## PdPtF6 (P-31c)
GGA-PBE results
net magnetic moment μ: 0.00 μ_B/atom
expt.: PdPtF6 (phase not stated): saturation moment per atom 0.212 μB (4.2 K)

## antiperovskite Ti3InC (Pm-3m, cubic)
r²SCAN results
mass density: 5.93 g/cm^3
E_compound − E_competing phases: -10 meV atom⁻¹
E_coh: 5.46 eV per atom
N(EF): 0.63 per eV per atom

## orthorhombic Sr7V2H2O9 (Immm, orthorhombic)
r²SCAN results
maximum atomic magnetic moment μ_max: 1.27 μ_B

## CaNdAlO4 (P4/nmm)
r²SCAN+rVV10 results
E_f: -3.53 eV per atom

## RbLiAl2Se4 (P31)
HSEsol results
E_f: -1.22 eV per atom

## cubic Li5Tl (F-43m, cubic)
r²SCAN results
atomic volume: 18.6 Å³ per atom

## Ti2Ni4Al3 (R-3m)
GGA-PBE results
mass density: 5.53 g/cm^3
E_compound − E_competing phases: 56 meV atom⁻¹
E_coh: 4.99 eV per atom
N(EF): 0.63 per eV per atom

## rhombohedral BaSiF6 (R-3m, rhombohedral), gap: G0W0
the Bethe-Salpeter equation (on r²SCAN's bands) results
S1 exciton binding energy (BSE): 1.633 eV
E(first bright exciton) − E(S1): 582 meV
total oscillator strength f_tot of the first bright exciton: 5.25 per nm³
first bright exciton's oscillator strength in its most strongly absorbed polarisation: 7.9 per nm³
energy of the lowest singlet exciton relative to the lowest triplet: 294.5 meV